According to optB88-vdW+SOC, MnFeCoNi₅ (Amm2) has a magnetization M of 1.28 μB/atom.

At the HSE06 level, CrNi₂Ga (P4/mmm) shows a magnetization M of 1.17 μB/atom.

According to optPBE-vdW, Co₃GeTe₄ (I-42m) (moments aligned ferromagnetically) has a magnetization M of 0.65 μB/atom.

According to mTASK, MnFeZrGe₂ (I-4m2) (P = 1.5 GPa) has a magnetization M of 1.13 μB/atom.

According to HSE06, Mn₂Fe₄CoNi₅ (Pmm2) (uniaxially strained by +0.5% along [010]) has a magnetization M of 2.01 μB/atom.

According to HSE06, CrMnSb₂O₈ (Cmmm) (sheared by +2.25% between the [010] and [100] axes) has a magnetization M of 0.58 μB/atom.

At the LDA level, MnPt2Cd (P4/mmm) shows a magnetization M of 0.00 μB/atom.

According to PBEsol, ZrFe₆Ge₄Si₂ (P6/mmm) (remark: doubtful) has a magnetization M of 0.00 μB/atom.